1. amorphous HfO2 with 6.7 OH per nm², then modified (added HCl: 5.0 per nm²), recoil ejection of HfCl3 from the surface, single trajectory, E_recoil = 8.154 eV, HfCl3 with its bridging ligands kicked collectively along the outward normal, 4 Hf–O + 1 Cl–Hf bonds to the surface, Hf depth 1.85 Å below the top atom, cell area 1.19 nm², 0 K, leaving fragment = kicked atoms + ligands still attached − any lost: r²SCAN molecular dynamics (remark: may be off, as the trajectory didn't conserve energy well; a learned potential made the glass) peak force opposing the fragment's departure 5.58 eV/Å, rise of the departing fragment at the greatest force 0.62 Å
2. monolayer SnSiSeTe in the SnS structure (Si, Te above, Sn, Se below), in a form that is relaxed from a start with the two planes slid opposite ways, and the metals close together between the chalcogens, on the polar form's lattice: r²SCAN (remark: not checked against measurements; the gap closes away from the polar form, so it's sensitive to the k-mesh) ΔE vs. the polar structure -277.59 meV per 4-atom cell
3. Langmuir–Hinshelwood step cyclo[CH2CH2CHCHCH2CHCHCH](a) + O(a) → cyclo[CCHCH2CH2CHCHCH2CH](a) + OH(a) over Pt(111): RPBE//rev-vdW-DF2 activation barrier with respect to the separately adsorbed reactants 1.62 eV
4. cubic indium(III) oxide, In-site Mg (Mg_In), q = -1, point group S6: r²SCAN mean separation of the defect's magnesium atom from 6 neighbouring oxygen atoms 2.145 Å, total spin moment m_spin 0 μ_B
5. an extra Co atom in amorphous ZrO2, charge +1, mean over cells: r²SCAN (remark: a learned potential made the glass) Bader charge of Co at the highest-energy point of the migration path 0.84 e, saddle-point net spin moment for migration 2 μ_B, first-neighbor distance of Co at the saddle point for migration 1.90 Å, host strain energy at the saddle point of the hop 1.57 eV
6. Bi3 Sb1 Te6 (space group #166), Te-site C (C_Te), ordered alloy, 3-fold Bi-coordinated 6c site, mean host bond length 3.07 Å: HSE06 (remark: this charge state isn't settled) distance between C and its nearest neighbor Te in the +2 charge state 2.13 Å, off-centre displacement of the C atom at charge +2 0.74 Å, distance between C and its nearest neighbor Bi in the -1 charge state 2.31 Å, off-centre displacement of the C atom at charge -1 0.98 Å, distance between C and its nearest neighbor Bi in the -2 charge state 2.24 Å, off-centre displacement of the C atom at charge -2 0.74 Å
7. Si_Al near the a-Al2O3/a-InGa3Zn2O8 interface, 0.3 Å into the amorphous InGa3Zn2O8 from interface 1, at a site bonded to 5 O, Fermi level at the VBM of amorphous InGa3Zn2O8, against Si and fcc Al: HSE06 (remark: one site in one model; a hybrid's energy for a metal is a doubtful reference; not checked against measurements) formation energy of the defect with charge q = +1 -2.49 eV
8. wurtzite ZnO (space group P63mc), Pd on Zn's site, charge +1, 3 unpaired electrons: r²SCAN on-site force constant of Pd along the softest direction 10.3 eV/Å², middle eigenvalue of the on-site force-constant matrix of Pd 11.8 eV/Å², maximum principal value of the onsite force-constant tensor Φii of the palladium atom 11.8 eV/Å²
9. 2H-tungsten diselenide, Mo–P defect pair (Mo_W–P_Se), 2H polytype, at the measured lattice, charge -1, Cs symmetry, local vibrational mode: the 2nd highest of 4: r²SCAN mode kinetic energy fraction on the defect P 0.83, fraction of the mode's kinetic energy on a Mo atom 2.44 Å from the defect's P atom 0.07, kinetic energy fraction of the mode localized on the larger contributor of the 2 W neighbors at 2.43 Å from the defect P 0.06, fraction of the mode's kinetic energy on a W atom 2.43 Å from the defect's P atom (smaller fraction of 2 such atoms) 0.02, polar angle θ of the displacement relative to c (defect P) 88 deg
10. (10-10)-oriented GaN with one Ga–NH2 bond per surface Ga and one N–H bond per surface N, etch step *Ga + *NH2 + HF(g) + HF(g) → *Ga-F + HF(g) + NH3(g) (HF turning NH2 into NH3, with a second HF as the proton's relay), A_cell = 0.99 nm²: RPBE//r²SCAN+rVV10 (remark: not checked against measurements; a higher saddle may lie on the way; the saddle covers only a later part of the step; the saddle covers only part of the step) forward barrier from the starting geometry of the path 0.90 eV, ETS (relative to separated reactants) -0.55 eV, backward barrier from the surface-bound products 0.75 eV, overall Ea (max. rise from any state to a later one, incl. desorption) 0.90 eV
11. amorphous oxide with a metal composition of In:Ga:Zn = 1:3:2, O atom (bonded to 1 Ga and 3 Zn; 2.32 Å from the defect) at interstitial H (charge -1; as H on metal; nearest metals Ga at 1.6 Å, Zn at 2.3 Å, Zn at 2.4 Å, Ga at 2.7 Å and Zn at 3.1 Å): LAK on r²SCAN geometries (remark: such values missed their lab check; a learned potential made the glass; usually not the lowest form at this charge) electric quadrupole coupling constant C_Q of the O-17 nucleus 2.78 MHz
12. alpha-quartz SiO2 (space group P3221), Ge on Si's site next to Sn on Si's site, charge -1, spin 1/2, about C1 symmetry, nucleus: O with 1 Si at 1.59 Å and 1 Sn at 2.02 Å, 2.02 Å from the atom with the most spin: HSE06 (remark: a lower, rearranged state exists) ¹⁷O isotropic hyperfine coupling constant -118 MHz, ¹⁷O dipolar hyperfine coupling T (A∥ = a_iso + 2T) -24.9 MHz, spin-up minus spin-down electron count in the atom's Voronoi cell 0.156 electrons, s-projected spin magnetization within the atom's PAW sphere 0.014 electrons, net p-electron spin within the atom's projector augmented-wave sphere 0.121 electrons
13. reaction CuI* → Cu* + I* on Al/Cu-terminated θ-CuAl2(101): harmonic transition-state theory on r²SCAN+rVV10//rev-vdW-DF2 (remark: the same calculation in rev-vdW-DF2 missed its lab check on barriers) lg(k_fwd/s⁻¹) at 200 °C 11.6, lg(k_fwd/s⁻¹) at 300 °C 11.7, lg(k_fwd/s⁻¹) at 400 °C 11.7, log10 kb (s⁻¹ per site, unit coverages) at 300 °C 10.9, reactive sticking coefficient at 300 °C (log10) 0.0
14. β-Si3N4 (space group P63/m), Hg on Si's site, charge +1, spin 3/2, about C1 symmetry: HSE06 (remark: the ground state is unsure) total spin-up minus spin-down population of the Hg atoms 0.13 electrons, total spin-up minus spin-down population of the N atoms 2.87 electrons, total spin-up minus spin-down population of the Si atoms 0.00 electrons
15. Ge-for-Ru substitution in amorphous Ru70Ta30, site-averaged: r²SCAN (remark: not checked against measurements; a learned potential made the glass; sites were chosen for an easy hop of the host's atom) solute–vacancy binding energy for an adjacent Ru vacancy (positive = attraction) 0.29 eV, hopping barrier to a neighbouring vacant Ru site 0.22 eV
16. Cu3Al (space group Pmmn), interstitial O next to a vacancy of Cu, vacancy on the 2b Cu site, with the a axis shorter than b: r²SCAN Ω_rel (supercell size: 192 sites) 4.0 Å³, shortest defect–Al distance 1.81 Å, O–vacancy-centre distance 1.60 Å, Bader charge of the O defect atom -1.58 e
17. ferroelectric o-phase (Pca21) ZrO2 (001) layer between two grounded Ti-terminated TiN (111) contacts, 8 cation planes thick, rock-salt TiN strained to fit the film, abrupt single-domain model, polarization counted from cubic fluorite, with 1/2 O added for each outermost cation at its top interface, polarized away from the top interface: RPBE on r²SCAN+rVV10 geometries (remark: not checked against measurements; a band edge is near the Fermi level in r2SCAN+rVV10, so carriers may spill into the film) out-of-plane internal field E_int in the film (positive if parallel to the polarization) -1.6 MV/cm
18. HfZrO4 (space group Pc), Ga on Hf's site next to Y on Hf's site, polar orthorhombic phase, Hf and Zr in alternate (001) planes, charge -1, spin 1/2, about C1 symmetry, nucleus: O with 1 Ga at 1.95 Å, 1 Zr at 2.27 Å and 1 Y at 2.52 Å, with the most spin: PBEsol on HSE06 geometries (remark: a lower, rearranged state exists) ¹⁷O isotropic hyperfine coupling constant -28.7 MHz, ¹⁷O dipolar hyperfine coupling T (A∥ = a_iso + 2T) -80.0 MHz, ¹⁷O NQCC -7.41 MHz, spin-up minus spin-down electron count in the atom's Voronoi cell 0.532 electrons
19. exchange reaction GeH3Cl(g) + AlH3(g) → GeH4(g) + AlH2Cl(g): transition-state theory with Eckart tunneling on ωB97M-V//ωB97X-D3(BJ) (remark: not checked against measurements; overstated, as the saddle lies below the reactants) decadic logarithm of the reaction rate constant in cm³ per molecule per second at 100 °C in the high-pressure limit -12.9, decadic logarithm of the reaction rate constant in cm³ per molecule per second at 200 °C in the high-pressure limit -12.9, decadic logarithm of the reaction rate constant in cm³ per molecule per second at 300 °C in the high-pressure limit -12.8, decadic logarithm of the reaction rate constant in cm³ per molecule per second at 400 °C in the high-pressure limit -12.8
20. MgSiO3 in non-crystalline form, reaction Si-O + H2 → Si-H + H-O of one molecule with one Si-O bond, reactant state with adjacent molecule, typical Si–O bond 1.63 Å, attacked Si with 4 O, leaving O bonded to 1 Si and 2 Mg, angles to the bond 117° and 125°: r²SCAN+rVV10 (remark: a learned potential made the glass) leaving-group distance d(Si–O_lg) at the attacked Si 1.64 Å, distance of the molecule's attacking hydrogen atom from the attacked silicon atom 3.19 Å, H(attacking)–H(transferred) distance 0.75 Å, distance between the leaving O and the transferred H 2.01 Å
21. Al1 C1 Ta2 (space group #194), Pt interstitial migration: RPBE on r²SCAN geometries (remark: not checked against measurements) barrier to migration parallel to the (001) plane 0.56 eV, upper bound on the migration barrier for three-dimensional diffusion 10.51 eV, highest saddle-point energy along the Pt diffusion path relative to bulk Pt 0.46 eV
22. clean rutile TiO2(110), ordered monolayer of the thiol C11H24OS (R-SH → RS* + H*, R = 11-hydroxyundecyl, H* on a surface anion), grafting density 3.49 molecules/nm², 2 per simulation cell: BEEF-vdW on rev-vdW-DF2 geometries (remark: this kind of calculation missed its lab check; sensitive to the slab's thickness; such changes were mostly too negative; protons moved, so the layer isn't quite the equation's product) work function shift relative to the uncoated surface, from the vacuum potential step in the absence of band bending -1.29 eV
23. Pd-for-Ta substitution in amorphous Cu50Ta50, site-averaged: RPBE on r²SCAN geometries (remark: the same calculation in r2SCAN missed its lab check; a learned potential made the glass; only 2 sites gave a value; sites were chosen for an easy hop of the host's atom) Q − Q_self for the vacancy hop, with Ta as the self-diffusing atom (barrier difference less binding) 0.27 eV
24. bare Cu(110), ordered monolayer of the phosphonic acid C4H11O3P (R-PO(OH)2 → RPO3H* + ½ H2, R = butyl), 3.72 molecules per nm², 1 per cell: BEEF-vdW on rev-vdW-DF2 geometries (remark: not checked against measurements) surface work function prior to functionalisation 4.66 eV
25. exchange reaction ScBr3(g) + SiH2Cl2(g) → ScHBr2(g) + SiHBrCl2(g): transition-state theory with Eckart tunneling on r²SCAN-D4//ωB97X-D3(BJ) (remark: not checked against measurements; in ωB97M-V at 300 °C it's limited by the products' separation, so only an upper bound) decadic logarithm of the reaction rate constant in cm³ per molecule per second at 100 °C in the high-pressure limit -28.3, decadic logarithm of the reaction rate constant in cm³ per molecule per second at 200 °C in the high-pressure limit -24.0, decadic logarithm of the reaction rate constant in cm³ per molecule per second at 300 °C in the high-pressure limit -21.1, decadic logarithm of the reaction rate constant in cm³ per molecule per second at 400 °C in the high-pressure limit -19.2
26. AlAs (space group F-43m), in compression along [111], other stresses relaxed: r²SCAN strain energy at 12% compressive strain 149.7 meV/atom, strain energy at 14% compressive strain 204.2 meV/atom, strain energy at 16% compressive strain 266.8 meV/atom, strain energy at 18% compressive strain 337.0 meV/atom
27. single C adatom on the Nb(100) surface: RPBE (remark: not checked against measurements) adatom binding energy relative to the free atom (negative = bound) -9.005 eV
28. diamond cubic silicon (space group #227), Bi–Te defect pair (Bi_Si–Te_Si), charge 0, spin 1/2, about C3v symmetry, nucleus: Bi with 3 Si at 2.62 to 2.63 Å and 1 Te at 3.21 Å, part of the defect, 3.99 Å from the atom with the most spin: HSE06 (remark: probably depends on the cell's size) spin-up minus spin-down electron count in the atom's Voronoi cell 0.011 electrons, net p-electron spin within the atom's projector augmented-wave sphere 0.002 electrons, d-projected spin magnetization within the atom's PAW sphere 0.001 electrons
29. O_i near the o-Hf0.5Zr0.5O2(100)/a-SiO2 interface, site in a-SiO2 at 4.8 Å from interface no. 1, coordinated by 2 Si in the 0 state and by 2 Si in the -2 state: r²SCAN (remark: one site in one model; the defect moves or rebonds away from this site; its depth differs with its charge; the same calculation in HSE06 missed its lab check) trap level Et(0/-2) referenced to EV of orthorhombic Hf0.5Zr0.5O2 2.33 eV
30. single Mg adatom on the W(211) surface: PBEsol nearest-neighbor W distance at the saddle point of the minimum-barrier hop 2.83 Å, adatom z coordinate at the saddle point of the easiest hop, with the clean surface's topmost atom at z = 0 1.65 Å, QTAIM (Bader) charge at the saddle point of the lowest-barrier hop 1.13 e, magnitude of the adatom's Hirshfeld spin moment at the transition state of the lowest-barrier hop 0.00 μ_B
31. ordered GeSe0.25S0.75 (space group #2), interstitial Mg (Mg_i), ordered alloy: DD-RSH-CAM (remark: a further charge may be stable; a lower state may be missing; this method missed its lab check) maximum stable charge state 2 e
32. dangling bond of As3≡Ga• type near the GaAs(110)/HfO2 interface, 1.0 Å into the GaAs from interface 1, the upper (110) face of GaAs against HfO2, total charge +1, reaction: Ga-H + H in a bond of the channel → bare Ga + H2: r²SCAN (remark: one path at one site in one model; the bonds that change differ from those named; only H's modes are counted; not checked against measurements) ZPE correction to the forward barrier (H) -0.097 eV, ΔZPE of the forward barrier for D -0.068 eV, zero-point energy correction to the reverse barrier for hydrogen -0.087 eV, ΔZPE‡_rev (D) -0.062 eV, ZPE correction to the reaction energy (H) -0.010 eV, ZPE correction to the reaction energy (D) -0.007 eV